First-principles data

According to ωB97X-D3(BJ), the saddle point for the gas-phase NiCl2 + SiH2Cl2 → NiHCl + SiHCl3 ligand-exchange reaction (triplet PES, step 2/2) has a net spin population on the first reactant's atoms of 1.82.

At the ωB97X-D3(BJ) level, the entrance-channel complex of the gas-phase RhF6 + Zn(C2H5)2 → Rh(C2H5)F5 + Zn(C2H5)F exchange reaction (spin-3/2 state) shows a net spin population on the first reactant's atoms of 1.09.

At the ωB97X-V level, the MoF5 + SiHCl3 → Mo(SiCl3)F4 + HF silylation transition state in the gas phase (on the S = 1/2 spin surface) shows a net spin population on the first reactant's atoms of 1.04.